{"compound": "NiAl4", "space_group": "R-3m", "method": "SevenNet-l3i5 (machine-learned potential)", "volume per atom [A^3/atom]": 14.7}
{"compound": "TiRuC", "space_group": "Pmn21", "method": "HSE12+SOC", "density of electronic states g(E) within roughly 0.2 eV on either side of the Fermi level [states/eV per atom]": 0.108}
{"compound": "ordered In0.5Al0.5Sb", "space_group": "Pmm2, no. 25", "method": "PET-MAD-S 1.6 (machine-learned potential)", "volume per atom [A^3/atom]": 32.1}
{"compound": "Cd2YBiO6", "space_group": "R3, no. 146", "method": "PBEsol", "hole effective mass m_h* harmonically averaged over directions [m₀]": 3.218, "Hill shear modulus [GPa]": 55.00, "modulus of elasticity (Hill average) [GPa]": 145.9, "stiffness matrix element C11 [GPa]": 237.4, "stiffness matrix element C12 [GPa]": 126.5}
{"compound": "PdNi2Ga", "space_group": "P4/mmm, no. 123", "method": "LDA", "density of electronic states g(E) within roughly 0.2 eV on either side of the Fermi level [states/eV per atom]": 1.039, "mean Fermi speed [10⁵ m/s]": 2.463, "near-E_F spin polarization [%]": -23.50, "max. atomic spin moment m_s [μB]": 0.251}
{"compound": "Y2Zr2O7", "space_group": "C2/m, no. 12", "method": "TASK", "calculated electronic band gap [eV]": 6.26}
{"compound": "LiYPdSn", "space_group": "F-43m, no. 216", "method": "BEEF-vdW", "remark": "doubtful: the gap is so narrow that the bands may be inverted", "effective mass of electrons [m₀]": 0.64}
{"compound": "Bi2Te3-type In2Te3", "space_group": "R-3m", "system": "+1.5% uniaxial strain along [11-20]", "method": "rVV10", "density of electronic states g(E) within roughly 0.2 eV on either side of the Fermi level [states/eV per atom]": 0.326, "ΔE vs. the undeformed cell [meV atom⁻¹]": 1.012, "stress along the uniaxial loading direction (positive for tension) [GPa]": 0.667}
{"compound": "Al4BSb5", "space_group": "R3m", "method": "PBEsol", "remark": "without LO-TO splitting", "highest optical phonon frequency at Γ [cm⁻¹]": 543}
{"compound": "Ca2MgBiAs", "space_group": "Cmc2_1, no. 36", "method": "HSE06", "calculated min. direct gap [eV]": 1.460}
{"compound": "Zr2Sn2PtS10", "space_group": "P-3m1", "method": "PBEsol", "remark": "doubtful: it includes the strain energy of another functional's geometry", "formation enthalpy [eV/atom]": -0.90}
{"compound": "Rh3Ge2", "space_group": "P-3m1, no. 164", "method": "r2SCAN", "formation enthalpy [eV/atom]": -0.52}